Calculated properties

crystal; space group; system; method; remark; result; measured
beta-H3KSi; -; neutral V_{Si}, supercell size: 40 atoms; HSE06 hybrid DFT; -; "mean radial displacement of the defect's first coordination shell (positive outward) -0.676 Å; largest displacement magnitude among host-lattice atoms 1.853 Å"; -
Ti6MnP2; P31m; Hf substituting for Ti (12-fold site), 1 in 18; HSE06 hybrid DFT; doubtful: the cells may differ in a second way, such as a distortion that only some of them made, so their differences needn't come from the stated change; substitution energy -0.36 eV; -
monoclinic Ag2Au8InSn; C2/m; -; rSCAN; -; density of states N(E) averaged over approximately EF ± 0.4 eV 0.269 states/eV per atom; -
orthorhombic Ag3Pd3Pt2; Amm2; -; DFT (PBEsol); -; "density of states N(E) averaged over approximately EF ± 0.4 eV 0.819 states/eV per atom; alloy formation enthalpy from the Amm2 parent compounds Pt5Ag3 and Pd5Ag3 -16.46 meV/atom"; -
monoclinic GeSi7Ti3V; P2; neutral v_{Ti} (next to 10 Si), 36-atom cell, μi = μi(pure element); r2SCAN meta-GGA; -; formation energy 3.99 eV; -
ε-Al8Fe5; -; Au_{Fe} (12-fold site), 1 of 10 replaced; r2SCAN+rVV10; doubtful: it includes the strain energy of another functional's geometry; substitution energy 0.83 eV; -
chalcopyrite ZnSiP2; I-42d; Rh substituting for Zn, 1 in 8; GAM; -; substitution energy 0.78 eV; -
orthorhombic OPdSc3; Cmcm; (110) facet, slab thickness = 12.7 Å; optPBE-vdW; -; E_vac − EF 3.45 eV; -
tetragonal Al2GaInN4; I-4; -; r2SCANh; doubtful: it includes the strain energy of another functional's geometry; alloy formation enthalpy from the I-42m parent compounds In3GaN4 and Al3GaN4 21.9 meV/atom; -
hexagonal AgCa2Mg3; P63/mmc; (10-10) facet, slab thickness = 5.3 Å; DFT (PBEsol); doubtful; density of states N(E) averaged over approximately EF ± 0.2 eV 0.690 states/eV per atom; -
cubic B6Y; Pm-3m; Mg_{Y}, 1 of 8 replaced; r2SCAN meta-GGA; -; density of states N(E) averaged over approximately EF ± 0.4 eV 0.116 states/eV per atom; -
hexagonal Ge4Ni6Sc; P-6m2; Bi_{Ge} (9-fold site), 1 of 12 replaced; DFT (PBEsol); -; substitution energy 2.46 eV; -
orthorhombic B2Ir; Pmmn; (100) facet, slab thickness = 6.3 Å; DFT (PBEsol); -; density of states N(E) averaged over approximately EF ± 0.2 eV 0.239 states/eV per atom; -
α-PbO2-type O2Sn; Pbcn; -; TPSS; -; electron effective mass m* 0.18 m0; O2Sn (P42/mnm): electron mass 0.3 m_e (density-of-states)
tetragonal Cs3RbTe2; P-4m2; neutral V_{Cs} (site 1 of 3), supercell size: 24 atoms; r2SCAN+D4; -; "net spin magnetic moment per cell 1 μ_B; maximum spin magnetic moment on a single atom 0.136 μ_B"; -
orthorhombic Au3Pd; Pmm2; neutral O_{i}, 32-atom supercell, Au-rich conditions; DFT (PBEsol); -; formation energy 1.62 eV; -